Simulation summary

With LDA, we obtain for Cs₂Se (P6₃/mmc, no. 194) (pressure: 2 GPa) (remark: doubtful) a directionally averaged hole effective mass (harmonic mean) of 0.660 m0. Calculations on SnZrPb₂O₆ (Cm, no. 8) (-1.2% equibiaxial strain in (001)) with GGA-PBEsol yield a directionally averaged hole effective mass (harmonic mean) of 0.631 m0, a strain energy per atom of 3.440 meV per atom and an average in-plane stress (σ_xx + σ_yy)/2 (tensile > 0) of -3.041 GPa. Calculations on InGaO3 (R-3) with GLLB-SC (remark: doubtful) yield a directionally averaged hole effective mass (harmonic mean) of 2.093 m0. With RPBE, we obtain for Ca3AsSb (Pmm2) (+2% biaxial strain in the (001) plane) (remark: doubtful) a directionally averaged hole effective mass (harmonic mean) of 0.788 m0. With LDA, we obtain for Tl2CdSnTe4 (I-42m) a directionally averaged hole effective mass (harmonic mean) of 0.435 m0. Calculations on ordered Ba₀.₅Sr₀.₅ZrO₃ (Amm2, no. 38) (+1% [001] uniaxial strain) with LDA yield a directionally averaged hole effective mass (harmonic mean) of 1.314 m0. With GLLB-SC, we obtain for high quartz (SiO₂) (+1.5% uniaxial deformation along [11̄00], cell otherwise fixed) (remark: doubtful) a directionally averaged hole effective mass (harmonic mean) of 2.984 m0. With r²SCAN, we obtain for Na₂Si₂O₅ (Ccc2, no. 37) (remark: doubtful) a directionally averaged hole effective mass (harmonic mean) of 3.908 m0. With GGA-PBE, we obtain for CaF₂ (Fm3̄m, no. 225) a directionally averaged hole effective mass (harmonic mean) of 2.026 m0. Calculations on GaBAl2N4 (P3m1) with GGA-PBEsol yield a directionally averaged hole effective mass (harmonic mean) of 0.709 m0. With GLLB-SC, we obtain for HgCs₂Cl₄ (P2₁, no. 4) (+1.6% equibiaxial strain in (010)) (remark: doubtful) a directionally averaged hole effective mass (harmonic mean) of 1.651 m0. Calculations on Ge3Si3N8 (C2) (-2.4% uniaxial strain along [001]) with GLLB-SC (remark: doubtful) yield a directionally averaged hole effective mass (harmonic mean) of 1.465 m0. With GGA-PBE, we obtain for ordered GeS₀.₅Te₀.₅ (Cm, no. 8) (remark: doubtful) a directionally averaged hole effective mass (harmonic mean) of 0.220 m0. Calculations on PdBrCl (Cc, no. 9) (+2% uniaxial deformation along [100], cell otherwise fixed) with rev-vdW-DF2 yield a directionally averaged hole effective mass (harmonic mean) of 1.890 m0, a strain energy per atom of 0.513 meV per atom and a σ_uniaxial (tensile > 0) of 0.509 GPa. With GGA-PBE, we obtain for ordered Hf₀.₂₅Ti₀.₇₅O₂ (Immm, no. 71) (+0.75% [010] uniaxial strain) a directionally averaged hole effective mass (harmonic mean) of 3.107 m0, a strain energy per atom of 0.694 meV per atom and a σ_uniaxial (tensile > 0) of 2.650 GPa. Calculations on BrF3 (Cmc21) with LDA (remark: doubtful: it relaxed to a cell whose proportions differ from the given one's by over 8%) yield a directionally averaged hole effective mass (harmonic mean) of 1.458 m0.